Ruddlesden–Popper K2NiF4 (001) surface, 6.5 Å thick film / LDA+U+SOC (remark: not the ground state) / net moment 0.29 μB per atom
monoclinic Na2PuCl6 (C2/m, #12) / HSE06 / net moment 0.44 μB per atom
orthorhombic Ni4Al (Imma, #74) / PBEsol / net moment 0.10 μB per atom
rhombohedral Rh2Ni3 (10-11) surface (R-3m, #166), 6.7 Å thick film / HSE06 / net moment 0.81 μB per atom
monoclinic FeCoPt4Ni3 (Cm, #8) / PBEsol / net moment 0.89 μB per atom
orthorhombic Sc3Ir2Co (Cmmm, #65) / PBEsol / net moment 0.05 μB per atom
hexagonal Co2Pd (10-10) surface (P-62m, #189), 15.5 Å thick film / optPBE-vdW / net moment 1.29 μB per atom
CeCoGe (P4/nmm), (100) surface, 4.1 Å film / PBEsol (remark: doubtful) / net moment 0.12 μB per atom
monoclinic Sc2Mn2Ga2C (010) surface (C2/m, #12), 4.9 Å thick film / HSE06 / net moment 1.16 μB per atom
MgTiCuIn, slab model of the (110) surface, t ≈ 11 Å, outermost In atoms replaced with Ga / PBEsol / net moment 0.15 μB per atom
orthorhombic TiMn2Pt3 (010) surface (Cmmm, #65), 5.9 Å thick film / PBEsol (remark: not the ground state) / net moment 1.28 μB per atom
tetragonal Mg3MnO4 (100) surface (I4/mmm, #139), 4.3 Å thick film / PBEsol+SOC (remark: not the ground state) / net moment 0.62 μB per atom
hcp Ni (P63/mmc) / PBEsol+SOC / net moment 0.63 μB per atom [experiment: Ni (Fm-3m): saturation moment per atom = 0.6 μB (bulk value)]
tetragonal HfMoO4 (110) surface (I41/amd, #141), 3.5 Å thick film / HSE06 / net moment 0.33 μB per atom
VCo3 (Pm-3m), (111) surface, 8.0 Å film / r2SCAN (remark: doubtful) / net moment 0.58 μB per atom
MnFeCoPd (P4mm) / PBEsol / net moment 1.66 μB per atom
monoclinic TiAgIn (100) surface (C2/m, #12), 21.4 Å thick film / HSE12 / net moment 0.52 μB per atom
orthorhombic VO2 (110) surface (Cmcm, #63), 4.7 Å thick film / HSE06 / net moment 0.33 μB per atom
Zr4Co5RhNi6 (Fmmm) / PBEsol / net moment 0.28 μB per atom
triclinic MoW2FeS4 (P-1, #2) / PBEsol / net moment 0.42 μB per atom
UWB4 (Cmmm) / r2SCAN (remark: doubtful) / net moment 0.31 μB per atom
Fe5Ga (C2/m), (010) surface, 8.0 Å film / PBEsol / net moment 1.93 μB per atom
orthorhombic FeZn2 (110) surface (Cmcm, #63), 10.2 Å thick film / r2SCAN / net moment 0.85 μB per atom
monoclinic V3Se4 (C2/m, #12) / HSEsol (remark: not the ground state) / net moment 0.29 μB per atom
tetragonal MoSn2O6 (001) surface (P42/mnm, #136), 19.4 Å thick film / LDA / net moment 0.07 μB per atom
monoclinic CdMn2Br6 (C2/m, #12), atomically thin sheet, layer count 2 / r2SCAN+rVV10 / net moment 1.11 μB per atom
FeAlO4 (I41md) / HSEsol (remark: not the ground state) / net moment 0.50 μB per atom
monoclinic TlFeS2 (100) surface (C2/m, #12), 5.0 Å thick film / r2SCAN / net moment 0.75 μB per atom
rhombohedral RbGdSe2 (R-3m, #166) / PBEsol / net moment 1.75 μB per atom
trigonal CrSeBr (P3m1, #156), atomically thin sheet, layer count 2 / HSEsol / net moment 1.00 μB per atom
tetragonal CoGaGe (100) surface (P4/nmm, #129), 3.9 Å thick film / HSE06 (remark: doubtful) / net moment 0.47 μB per atom
orthorhombic Mn4Fe3NiGe4 (Imm2, #44) / HSE06 / net moment 1.75 μB per atom